Simulation summary

Formula & Space group & System & Method & Remark & Defect formation energy [eV] & measured \\
\hline
Pt3PdSi2 & Amm2 & neutral Pd-on-Pt antisite (site 1 of 4), 36-atom cell, from the pure elements & r2SCAN & doubtful: it includes the strain energy of another functional's geometry & 0.00 & - \\
hcp Al & P63/mmc & neutral Al vacancy, 72-atom cell, from the pure elements & PBEsol & doubtful & 0.70 & Al (Fm-3m): vacancy formation energy = 0.67 eV (monovacancy) \\
A15 niobium-tin & Pm$\bar{3}$n & neutral antisite Sn on the Nb sublattice (Sn$_{\mathrm{Nb}}$), 32-atom cell, Sn-rich & PBEsol & - & -0.08 & - \\
AlB2-type hafnium diboride & - & neutral B-site vacancy (V$_{\mathrm{B}}$), 24-atom cell, Hf-rich & PBEsol & - & 2.16 & - \\